First-principles data

With r2SCAN+rVV10, we obtain for tBuNH2 adsorbed on amorphous SiO2 with 4.1 OH per nm² (coverage 0.69 per nm², intact) (remark: one small patch, and a learned potential made the glass; the surface is metastable, as it has a lower form; at best metastable, as a reacted form is lower in r2SCAN+rVV10) a shortest H···N hydrogen-bond distance (surface O-H donor) of 1.45 angstrom and a largest change in C-N bond length on adsorption of 0.018 angstrom.